With r2SCAN, we obtain for LiNbO₃ (No. 161) (LiNbO3-type structure, in compression along [0001], other stresses relaxed) (remark: not checked against measurements; approximate; only a few wavevectors were tested) a true stress at the onset of the first instability (elastic) of 34.2 GPa and a nominal compressive strain at the onset of instability of 16.0 %.
Calculations on O₂Si (No. 152) (α-quartz structure, in biaxial tension in (11-20), equal strains in the plane, free along its normal) with r2SCAN (remark: not checked against measurements; approximate; only a few wavevectors were tested) yield a true stress at the onset of the first instability (elastic) of 41.2 GPa and a biaxial engineering strain at first instability of 24.2 %.
With r2SCAN, we obtain for Ir (No. 225) (in shear on (110) along [1-10], other stresses relaxed) (remark: not checked against measurements; approximate; only a few wavevectors were tested) an ideal strength (true stress, limited by phonon instability) of 23.6 GPa and an engineering shear strain at the onset of instability of 13.4 %.
Calculations on OZn (No. 186) (wurtzite structure, in shear on (11-20) along [0001], other stresses relaxed) with r2SCAN (remark: not checked against measurements; approximate; only a few wavevectors were tested) yield a true stress at the onset of the first instability (elastic) of 9.84 GPa and an engineering shear strain at the onset of instability of 27.3 %.
With r2SCAN, we obtain for RuAl (Pm-3m) (in shear on (110) along [001], other stresses relaxed) (remark: not checked against measurements; run without spin, though a magnetic state lies lower at the highest stress; approximate; only a few wavevectors were tested) an ideal strength (true stress, limited by phonon instability) of 17.9 GPa and an engineering shear strain at the onset of instability of 18.3 %.
Calculations on Cu (Fm-3m) (in compression along [110], other stresses relaxed) with r2SCAN (remark: not checked against measurements; approximate; only a few wavevectors were tested) yield a true stress at the onset of the first instability (elastic) of 16.2 GPa and a nominal compressive strain at the onset of instability of 6.2 %.
Calculations on NTi (No. 225) (under a constant hydrostatic tension of 2 GPa, in shear on (110) along [1-10], other stresses relaxed, stress and strain counted from the hydrostatic state) with r2SCAN (remark: not checked against measurements; approximate; only a few wavevectors were tested) yield an ideal strength (true stress, limited by phonon instability) of 24.2 GPa and an engineering shear strain at the onset of instability of 12.1 %.
With r2SCAN, we obtain for Nb (No. 229) (in tension along [100], other stresses relaxed) (remark: not checked against measurements; approximate; only a few wavevectors were tested) a true stress at the onset of the first instability (elastic) of 7.36 GPa and a relative elongation ΔL/L0 at the first loss of stability of 5.0 %.
With r2SCAN, we obtain for Ta (No. 229) (in uniaxial strain normal to (100), lateral lattice held) (remark: not checked against measurements; approximate; only a few wavevectors were tested) a true stress at the onset of the first instability (elastic) of 28.8 GPa and a relative elongation ΔL/L0 at the first loss of stability of 18.7 %.